DFT results

We ran PBEsol on SrBiSbO6 (P312) and found that its static permittivity is 10.4.